{"compound": "MgTiF₆", "space_group": "Fm3̄m, cubic", "method": "HSE06", "magnetic moment [μB per atom]": 0.00}
{"compound": "Cu2AuGa", "space_group": "P4/nmm", "method": "r2SCAN", "magnetic moment [μB per atom]": 0.00}